Simulation summary

1. SnGeSi₄ in P3m1, trigonal, neutral vacancy on the germanium sublattice (V_Ge) (next to 1 Ge and 3 Si), 36-atom cell, μi = μi(pure element): PBEsol formation energy E_f 0.50 eV
2. CaSn₂Sb in P4/mmm, tetragonal, neutral vacancy on the tin sublattice (V_Sn), 32-atom cell, μi = μi(pure element): MACE-MPA-0 (machine-learned potential) formation energy E_f 0.23 eV
3. In₄Ga₂As₃Sb₃ in P3m1, trigonal, neutral vacancy on the antimony sublattice (V_Sb) (site 2 of 3), 36-atom cell, μi = μi(pure element): LDA (remark: doubtful: it includes the strain energy of another functional's geometry) formation energy E_f 2.20 eV
4. Al₃BN₂P₂ in P3m1, trigonal, neutral oxygen at an interstitial site (Oᵢ), 32-atom cell, μi = μi(pure element): r2SCAN+rVV10 formation energy E_f -2.31 eV